First-principles data

| Crystal | Theory | ΔE_ads(O, 1/2 → 1 ML) [eV] |
|---|---|---|
| oxygen adsorbed on Pd(111) with a subsurface Pt layer | r²SCAN (four layers) | 0.57 |